First-principles data

1. Si(100)-(2×1), with one F on each dimer atom, one impact of a neutral 25 eV Cl atom, incident along the normal, aimed at a point 0.1 Å from the highest Si atom, on a line that passes 0.59 Å from F 1.5 Å above the top and 0.10 Å from Si at the top, slab at 0 K, depths below the host's highest atom, negative above it: r2SCAN molecular dynamics (remark: one trajectory, not a mean) kinetic energy of the substrate at t = 34.1 fs 15.67 eV, kinetic energy of the substrate at t = 44.4 fs 16.49 eV, kinetic energy of the substrate at t = 140.9 fs 6.16 eV, kinetic energy of the substrate at t = 251.8 fs 8.16 eV, kinetic energy of the substrate at t = 338 fs 7.51 eV, kinetic energy of the substrate at t = 456.8 fs 5.73 eV